CCCHC(CF)O adsorbed on θ-CuAl2(101) (Al/Cu-terminated) was studied in r2SCAN+rVV10//rev-vdW-DF2 (remark: the same calculation in rev-vdW-DF2 missed its lab check), where its formation energy (gas-phase reference states: CH4, H2O, HF, H2) equals 8.71 eV. InAs (F-43m) with Mn on 3.12% of the In sites (5.6×10²⁰ cm⁻³) (periodic array of neutral dopants, at the undoped r2SCAN+rVV10 lattice) was studied in r²SCAN (remark: the same calculation in HSE06 missed its lab check), where its spin-orbit correction to the optical mass of the rigid-band host at equal hole concentration equals 24 %. the reaction Ru(Me-amd)2(CO)* → Ru(Me-amd)(CO)* + Me-amd* on Al/Ru-terminated RuAl(110) (Me-amd: N,N'-dimethylacetamidinate) was studied in RPBE//rev-vdW-DF2, where its energy barrier for the surface reaction from the adsorbed initial state equals 0.31 eV. Within r²SCAN, GaSb (F-43m) with B on 3.12% of the Ga sites (5.5×10²⁰ cm⁻³) (periodic array of neutral dopants, at the undoped r2SCAN+rVV10 lattice, no spin-orbit coupling) (remark: not checked against measurements) is found to have a zone-folding-corrected conduction-band group velocity relative to the undoped band's, at the Fermi level that one electron per dopant would give of 0.98, a Bloch spectral weight of the unfolded CB where EF would lie if each dopant donated one electron of 89 %, a B-projected weight of the conduction band at the EF expected for one electron per dopant of 3.1 % and a projected weight of the undoped conduction band on the atom to be replaced, at the level one electron per dopant would reach of 1.5 %.